MgAl2Si6O16 [P1], holes by r2SCAN + SOC (remark: The holes are so heavy that they may hop rather than move in bands, which the calculation assumes) => Seebeck coefficient at 900 K (doping 1e+18 per cm³) 821 μV/K, Seebeck coefficient at 900 K (doping 1e+19 per cm³) 622 μV/K, Seebeck coefficient at 900 K (doping 1e+20 per cm³) 424 μV/K, Seebeck coefficient at 900 K (doping 1e+21 per cm³) 228 μV/K
UFeBa2O6 [Fm-3m], T/K = 600 by r2SCAN+U => median free path (heat carriers) 3.0 nm, median speed (heat carriers) 2.9 km/s, median lifetime (heat carriers) 1.9 ps
AlSiP [R3m] by r²SCAN (remark: signs depend on the cell's orientation) => ions' part of the Pockels coefficient (r33) -0.87 pm/V, ions' part of the Pockels coefficient (r13) 0.11 pm/V, ions' part of the Pockels coefficient (r51) 0.12 pm/V, ions' part of the Pockels coefficient (r22) -0.10 pm/V
Zn4P6ON12 [I-43m] by r²SCAN => largest Pockels coefficient 1.23 pm/V, largest n3r 10.3 pm/V, largest n3r over the permittivity along the field 1.20 pm/V, refractive index 2.035
Ge2O3 [R-3], positive charge carriers (holes) by HSE06 + SOC => highest power factor over relaxation time (with a coefficient of at least 100 microvolt per K, 600 K) 9.4 ×10¹⁰ W/(m K² s)
Sn3S4 [R-3m], conduction electrons by HSE06 + SOC => Seebeck coefficient at 300 K (doping 1e+18 per cm³) 10 μV/K, Seebeck coefficient at 300 K (doping 1e+19 per cm³) 10 μV/K, Seebeck coefficient at 300 K (doping 1e+20 per cm³) 8 μV/K, Seebeck coefficient at 300 K (doping 1e+21 per cm³) -9 μV/K
Bi3SbTe6 [P21/m] by r2SCAN and r2SCAN+rVV10 => electronic permittivity 20.9, ionic permittivity 38.2, refractive index 4.57, birefringence 1.052, reflectance below the gap 0.411, electronic polarisability 73.8 Å³ per formula unit
Sb3O4F [P21/c] by r²SCAN => mean phonon frequency (Sb) 159 cm-1, mean phonon frequency (O) 419 cm-1, mean phonon frequency (F) 230 cm-1